Computed values

trigonal ordered Cd0.5Zn0.5Se0.5S0.5 [#156], calculated at 300 K by r²SCAN -> single-grain lattice thermal conductivity κl (a axis, 100 nm grain) 3.0 W m⁻¹ K⁻¹, lattice thermal conductivity along the b axis within a single 100 nm grain 3.0 W m⁻¹ K⁻¹, lattice contribution to the thermal conductivity along c within one grain of size 100 nm 2.5 W m⁻¹ K⁻¹